Simulation summary

| Crystal | Case | Functional | Remark | ²⁷Al isotropic hyperfine coupling constant [MHz] | ²⁷Al anisotropic hyperfine constant b (A∥ = a + 2b) [MHz] |
|---|---|---|---|---|---|
| wurtzite AlN | nitrogen-boron pair (Nᵢ–B_Al), charge +1, spin 1, about Cs symmetry, nucleus: Al with 4 N at 1.87 to 1.90 Å, 4.2 Å from the atom with the most spin, mean of 2 alike | DD-PBE0 on HSE06 geometries | the ground state is unsure; the isotropic part lacks core polarization | 6.94 | 0.88 |